DFT results

* SrCu4Ga2 (I4/mcm): r2SCAN absorptive part of the interband relative permittivity at 0.5 eV 70, absorptive part of the interband relative permittivity at 0.75 eV 32, absorptive part of the interband relative permittivity at 1 eV 26, absorptive part of the interband relative permittivity at 1.25 eV 19, absorptive part of the interband relative permittivity at 1.5 eV 13, absorptive part of the interband relative permittivity at 2 eV 8.0
* AlGaTe4Zn (No. 82): r²SCAN+rVV10 average electron effective mass 0.41 mₑ
* Br6IPa (No. 12): r²SCAN+rVV10 principal EFG component Vzz at the Pa site 26.9 ×10²¹ V/m², EFG asymmetry parameter η at the Pa site 0.02, principal EFG component Vzz at the I site 187 ×10²¹ V/m², EFG asymmetry parameter η at the I site 0.01, unsigned quadrupole coupling constant (QCC) of I 3104 MHz, highest nuclear quadrupole resonance frequency of iodine 931 MHz
* Fe2Pt3Rh (No. 65): r2SCAN bulk modulus K 228 GPa
* Ag2SnY3 (No. 65), Sn-119 Mossbauer data: r2SCAN Sn isomer shift relative to CaSnO3 or SnO2 1.90 mm/s, Sn quadrupole splitting 0.33 mm/s, principal EFG component Vzz at the Sn site -3.91 ×10²¹ V/m², EFG asymmetry parameter η at the Sn site 0.30
* Pd3SiSr2 (No. 166): r2SCAN N(EF) 0.41 per eV per atom
* AlCaCu (No. 189): r2SCAN dNN(Cu–Al) 2.63 angstrom, dNN(Ca–Cu) 2.92 angstrom
* CrF5Mg (No. 14): r²SCAN+U electron density-of-states effective mass 6.8 mₑ, effective density of states at the conduction band edge at 300 K 4.5e+20 cm^-3, energy separation to the next conduction band of the same spin 0.00 eV, ΔE from CBM to opposite-spin CBM 1.28 eV, effective mass of holes 11 mₑ, mdh* 6.6 mₑ
* Al5AuLaPt (No. 44): r2SCAN n(La 5d) per atom summed over filled states 2.1, La 5d-band center vs. EF (occupied states) -2.70 eV, n(La 4f) per atom summed over filled states 0.2, La 4f-band center vs. EF (occupied states) -1.64 eV, n(Pt 5d) per atom summed over filled states 9.0, Pt 5d-band center vs. EF (occupied states) -4.62 eV
* GaNi4V (No. 12): r2SCAN partial DOS of V 3d states at EF per eV and V atom 0.90, partial DOS of Ni 3d states at EF per eV and Ni atom 0.53, partial DOS of Ga 4s states at EF per eV and Ga atom 0.086, partial DOS of Ga 4p states at EF per eV and Ga atom 0.18
* Pt4Rh (No. 166): r2SCAN maximum spin moment within an atomic sphere 1.06 Bohr magnetons
* Co3PtSc4 (No. 166): r2SCAN Sc-projected spin moment magnitude from a calculation with spin-orbit coupling 0.28 Bohr magnetons, Co-projected spin moment magnitude from a calculation with spin-orbit coupling 1.32 Bohr magnetons, total spin magnetic moment with spin-orbit coupling 1.34 μB per formula unit
* CaMg30TiO32 (P4/mmm): r²SCAN+U magnetic moment per atom 0.0 μB per atom
* Fe6Ge2P (No. 189): r2SCAN volume-normalized absorption cross section of a small nanosphere in water (400–700 nm) 16 μm²/μm³, volume-normalized absorption cross section of a small nanosphere in water (700–1350 nm) 3.8 μm²/μm³
* Nb2Ni3Zn (No. 69): r2SCAN mean atoms-in-molecules (AIM) charge on Nb 0.96 e, mean atoms-in-molecules (AIM) charge on Ni -0.57 e, mean atoms-in-molecules (AIM) charge on Zn -0.22 e
* FP2Sr3 (No. 15): r²SCAN+rVV10 smallest phosphorus–phosphorus separation d_min 2.32 angstrom, dNN(Sr–F) 2.41 angstrom, dNN(Sr–P) 2.98 angstrom
* MoNbPdTi (No. 99): r2SCAN real dielectric function ε1(633 nm) 7.5, optical dielectric constant (imaginary part, 633 nm) 34
* Br6MgMnTl2 (No. 14): r²SCAN+U+rVV10 E_form -1.3 eV atom⁻¹
* La2N3Zn2 (No. 12): r2SCAN absorptive part of the interband relative permittivity at 3 eV 6.1, absorptive part of the interband relative permittivity at 5 eV 9.2
* ErGe2Ni2 (No. 139): r2SCAN E_form -0.7 eV atom⁻¹
* Ni3Y3Zn (No. 63): r2SCAN real dielectric function ε1(633 nm) -1.7, optical dielectric constant (imaginary part, 633 nm) 18
* ScTi2Se4 (C2/m): r2SCAN mean Bader atomic volume of scandium 10.8 Å³, mean Bader atomic volume of titanium 10.9 Å³, mean Bader atomic volume of selenium 29.3 Å³
* Mn9NbZr2 (No. 166): r2SCAN maximum spin moment within an atomic sphere 3.33 Bohr magnetons
* N4NiPu2Sr (No. 63): r2SCAN magnetic moment per atom 0.8 μB per atom